MgSi2B12 (Pnma) by r²SCAN → average frequency weighted by the Mg partial VDOS 262 1/cm, average frequency weighted by the Si partial VDOS 409 1/cm, average frequency weighted by the B partial VDOS 691 1/cm
Na$_2$ZnS$_2$ (#72) by r²SCAN → average frequency weighted by the Na partial VDOS 144 1/cm, average frequency weighted by the Zn partial VDOS 148 1/cm, average frequency weighted by the S partial VDOS 211 1/cm
Bi2CoSnO6 (P21/c) by r2SCAN+U → average frequency weighted by the Bi partial VDOS 97 1/cm, average frequency weighted by the Co partial VDOS 190 1/cm, average frequency weighted by the Sn partial VDOS 208 1/cm, average frequency weighted by the O partial VDOS 367 1/cm
Cs2KFe(CN)6 (P21/c) by r²SCAN → average frequency weighted by the Cs partial VDOS 46 1/cm, average frequency weighted by the K partial VDOS 125 1/cm, average frequency weighted by the Fe partial VDOS 320 1/cm, average frequency weighted by the C partial VDOS 700 1/cm, average frequency weighted by the N partial VDOS 492 1/cm
Au$_3$P$_{11}$ (#8) by r²SCAN → average frequency weighted by the Au partial VDOS 62 1/cm, average frequency weighted by the P partial VDOS 309 1/cm
SrCa$_2$WN$_4$ (#31) by r²SCAN → average frequency weighted by the Sr partial VDOS 138 1/cm, average frequency weighted by the Ca partial VDOS 225 1/cm, average frequency weighted by the W partial VDOS 192 1/cm, average frequency weighted by the N partial VDOS 492 1/cm
ZnGeF$_6$ (#148) by r²SCAN → average frequency weighted by the Zn partial VDOS 186 1/cm, average frequency weighted by the Ge partial VDOS 316 1/cm, average frequency weighted by the F partial VDOS 336 1/cm
Hf2ZrC3 (P-3m1) by r²SCAN → average frequency weighted by the Hf partial VDOS 158 1/cm, average frequency weighted by the Zr partial VDOS 223 1/cm, average frequency weighted by the C partial VDOS 552 1/cm
tapiolite-(Mn) (MnTa$_2$O$_6$) by r2SCAN+U → average frequency weighted by the Mn partial VDOS 191 1/cm, average frequency weighted by the Ta partial VDOS 168 1/cm, average frequency weighted by the O partial VDOS 446 1/cm
Mg4B6O12S (I-43m) by r²SCAN → average frequency weighted by the Mg partial VDOS 331 1/cm, average frequency weighted by the B partial VDOS 839 1/cm, average frequency weighted by the O partial VDOS 587 1/cm, average frequency weighted by the S partial VDOS 262 1/cm
Zr$_3$O (#155) by r²SCAN → average frequency weighted by the Zr partial VDOS 169 1/cm, average frequency weighted by the O partial VDOS 409 1/cm
LaZnSbS (#166) by r2SCAN+rVV10 → average frequency weighted by the La partial VDOS 107 1/cm, average frequency weighted by the Zn partial VDOS 110 1/cm, average frequency weighted by the Sb partial VDOS 107 1/cm, average frequency weighted by the S partial VDOS 234 1/cm